| Formula | System | Method | Remark | Initial-state oxygen 1s core-electron binding energy minus its mean value in the film without defects [eV] | Initial-state O 1s core-level binding energy shift relative to the same atom in the defect-free structure [eV] |
|---|---|---|---|---|---|
| amorphous InGaZnO4 | O atom (bonded to 2 In and 1 Ga; 2.53 Å from the defect) at an O vacancy (charge +2; the missing O was bonded to 1 Ga and 2 Zn; nearest metals Zn at 2.0 Å, Zn at 2.0 Å, Ga at 2.6 Å, Ga at 2.9 Å and In at 3.7 Å) | DFT (r2SCAN) | not checked against measurements; a learned potential made the glass; includes a lasting rearrangement of the glass; without the cell's charged background, about 0.2 eV higher per unit of positive charge; with the core hole its sign may differ | 0.44 | 0.32 |